{"formula": "the gas-phase reaction Ta(NtBu)(OMe)3 → Ta(NtBu)(OMe)2 + OMe", "xc": "PBE0-D3(BJ)", "Ta-O bond length to the leaving ligand in the reactant [Å]": 1.895, "Wiberg-Mayer bond order to the leaving group (total)": 0.92, "compliance-based force constant of the bond that breaks [N/m]": 400, "sum of Bader atomic charges over the leaving ligand in the reactant [e]": -0.62, "vertical bond dissociation energy, electronic energy only [kJ mol⁻¹]": 493}
{"formula": "gas-phase reaction TaCl4(OMe) → TaCl4 + OMe", "xc": "PBE0-D3(BJ)", "Ta-O bond length to the leaving ligand in the reactant [Å]": 1.842, "Wiberg-Mayer bond order to the leaving group (total)": 1.13, "compliance-based force constant of the bond that breaks [N/m]": 469, "sum of Bader atomic charges over the leaving ligand in the reactant [e]": -0.47, "vertical bond dissociation energy, electronic energy only [kJ mol⁻¹]": 477}
{"formula": "gas-phase reaction TaCl4(OiPr) → TaCl4 + OiPr", "xc": "PBE0-D3(BJ)", "Ta-O bond length to the leaving ligand in the reactant [Å]": 1.809, "Wiberg-Mayer bond order to the leaving group (total)": 1.23, "compliance-based force constant of the bond that breaks [N/m]": 481, "sum of Bader atomic charges over the leaving ligand in the reactant [e]": -0.44, "vertical bond dissociation energy, electronic energy only [kJ mol⁻¹]": 502}
{"formula": "the gas-phase reaction Ta(NEt)(OEt)3 → Ta(NEt)(OEt)2 + OEt", "xc": "PBE0-D3(BJ)", "Ta-O bond length to the leaving ligand in the reactant [Å]": 1.898, "Wiberg-Mayer bond order to the leaving group (total)": 0.92, "compliance-based force constant of the bond that breaks [N/m]": 390, "sum of Bader atomic charges over the leaving ligand in the reactant [e]": -0.62, "vertical bond dissociation energy, electronic energy only [kJ mol⁻¹]": 496}